DFT results

Compound, System, Theory, Remark, Result
rupture of the silicon–carbon bond of the low-k organosilicate model compound Si(OSiH3)2(OH)-CH3 by the combined action of HF and H3O⁺ in an aqueous medium, "3 further explicit waters, etchant at 1 mol/L, its parts already together, associative path", ωB97M-V/SMD//B3LYP-D4, this method missed its lab check, "electronic complexation energy (reactant complex minus separated reactants) -40.0 kJ mol⁻¹; electronic energy of the first transition state (Si–F bond formation with 3 hydrogen transfers) with respect to the isolated reactants 1.7 kJ mol⁻¹; ΔE_elec of the intermediate (adduct) vs. separated reactants -42.4 kJ mol⁻¹; relative electronic energy of TS2 (Si–C scission with 2 H transfers, separated reactants = 0) 102.5 kJ mol⁻¹; electronic energy of the post-reactive complex measured from the reactants at infinite separation -149.1 kJ mol⁻¹"
"bare Si(100), with buckled dimers (p(2×2))", "reaction AlMe2Cl → AlMeCl* + Me* (dissociative adsorption), 1.18 nm² cell", r2SCAN+rVV10, "its k-points omit Γ, so the gap may be too wide", calculated E_LUMO − E_HOMO of the thin slab before the step (surface states counted) 0.44 eV; calculated energy gap of the thin slab including surface states with the products bound to the surface 0.64 eV
polar orthorhombic (Pca21) HfO2 with Al on 3.12% of the cation sites and P on 3.12% of the cation sites, "stress-free, one quasi-random Hf30AlPO64 cell, single domain, axis 1 the long one and 3 along the polarization as counted from fluorite", DFT (r2SCAN), not checked against measurements; a more distorted form of the stress-free polar phase is lower, stiffness tensor element c44 83 GPa; stiffness tensor element c55 67 GPa; stiffness tensor element c66 109 GPa
cubic Y2O3, "aluminum-hafnium pair (Al_Y–Hf_Y), charge +1, on the Y site with 6 O at 2.25 to 2.33 Å and the Y site with 6 O at 2.28 Å, atom: Hf with 6 O at 2.02 to 2.19 Å, part of the defect", r2SCAN ΔSCF, "such values missed their lab check, which had only other elements; the frozen core may make Hf's shifts 10 to 20% too large", Hf 4f BE shift referenced to the hafnium-on-yttrium defect with charge +1 -0.48 eV; initial-state contribution to the Hf 4f core-level shift relative to substitutional Hf on the Y site in charge state +1 -0.51 eV; final-state screening term in ΔEB(Hf 4f) relative to Hf_Y(q = +1) 0.03 eV
"H-saturated Ge(100)-2×1 (two H per dimer, one on each Ge)", "band of the N-C stretch of CH2 bonded to C and N (mixed with the rock of CH3 bonded to N; the higher in wavenumber of 2 such; one mode per cell) at the reacting site after the step Ge-H* + Hf(NEtMe)4 → Ge-Hf(NEtMe)3* + HNEtMe, 1.3 nm² cell", rev-vdW-DF2, not checked against measurements; the product may have lower forms, IIR per cell (E ⊥ surface) 14 km/mol
monoclinic Ga2O3, "sulfur-vacancy pair (S_O–V_Ga), on the Ga site with 4 O neighbours at a mean 1.84 Å and the O site with 3 Ga neighbours at a mean 1.87 Å, net spin 0 μB at charge +1 and 1 μB at charge 0", HISS, one charge is never the lowest (negative U); the same atoms are lower as another defect; it has rearranged away from the named sites, "mass-weighted lattice relaxation ΔQ between the +1 and 0 charge states 4.24 amu^½ Å; largest atom displacement on changing charge state, +1/0 0.58 angstrom"
"amorphous mixed oxide of indium, gallium and zinc in the atomic proportions 1:1:2", "In atom (bonded to 5 O at 2.06 to 2.41 Å), defect-free, quenched sample 8", r2SCAN with semicore states, "such values missed their lab check, which had only other elements; a learned potential made the glass", C_Q (e²qQ/h) of ¹¹⁵In -223 MHz
isolated Mn adatom on Ir(111) under 3% biaxial tensile strain, -, transition-state theory on r2SCAN+rVV10, not checked against measurements; the program warned about an electronic state, hop frequency per pathway in the easiest direction at 25 °C 4.9e+08 s⁻¹; hop frequency per pathway in the easiest direction at 100 °C 2.7e+09 s⁻¹; hop frequency per pathway in the easiest direction at 250 °C 2e+10 s⁻¹; hop frequency per pathway in the easiest direction at 400 °C 5.9e+10 s⁻¹
O in-diffusion at Si/Ti-terminated TiSi(210), "axes b < c < a, the most weakly bound atom of an adsorbed layer of 5.1 O atoms/nm² (5 per cell), with the others left on the surface, from its most stable site on the surface to that up to 2.15 Å deep", rev-vdW-DF2 + harmonic transition-state theory, not checked against measurements; the saddle leads to a state with a displaced host atom, log10 k (k in s⁻¹) at 200 °C -4.9; log10 k (k in s⁻¹) at 300 °C -1.7; log10 k (k in s⁻¹) at 400 °C 0.5
amorphous In-Ga oxide (In:Ga = 1:1), "Ga atom (with a share of the trapped electrons; neighbours O at 1.83, 1.85 and 1.85 Å; nearest metal In at 2.79 Å; 1.63 Å from the defect) at an O vacancy with one H 4.3 Å away (charge -1; as H on metal; the missing O was bonded to 1 In and 2 Ga; the metals nearest to the vacant site are Ga at 1.6 Å, Ga at 1.7 Å, In at 1.8 Å, Ga at 2.7 Å and Ga at 4.2 Å)", HSE06 ΔSCF on r2SCAN geometries, "not checked against measurements; a learned potential made the glass; metals trap two of the electrons, and in HSE06 such forms are almost never as stable as charge +1; without the cell's charged background, about 0.2 eV higher per unit of positive charge", Ga 2p binding energy relative to the average for gallium in the defect-free film -0.53 eV
rhombohedral BaTiO3, lithium substitutional on titanium, hybrid DFT (HSE06), the host's gap is unsure, ε(+1/0) − Ev 0.68 eV; donor ionization energy (+1/0) 3.47 eV
substitutional Ru at the Σ5(310)[001] symmetric tilt grain boundary in fcc Cu, "one Ru atom per 0.20 nm² of boundary, pulled along its normal at 0 K with the lateral lattice held, 40-site bicrystal 3.6 Å across at its narrowest with boundaries 12 Å apart, strain counted from the clean bicrystal's length, tension positive", RPBE, -, normal stress at 0% strain 1.2 GPa; normal stress at 3% strain 5.3 GPa; normal stress at 6% strain 8.6 GPa; normal stress at 9% strain 11.3 GPa; normal stress at 12% strain 13.2 GPa; normal stress at 13.5% strain 14.1 GPa